First-principles data

r2SCAN-D4//PBE0-D3(BJ) predicts that the gas-phase reaction Mo(NtBu)2(StBu)2 → Mo(NtBu)2(SH)(StBu) + Me2C=CH2 (remark: not checked against measurements) has a reaction enthalpy at 298 K of 80.3 kJ mol⁻¹. r2SCAN-D4//ωB97X-D3(BJ) predicts that the gas-phase reaction HCl + Si(OSiH3)3 → H + SiCl(OSiH3)3 (second reactant: a molecular model of an E′ centre, which is a threefold Si with an unpaired electron; surface modeled: silica) (remark: not checked against measurements) has an enthalpy of reaction at 298 K of -60.5 kJ mol⁻¹.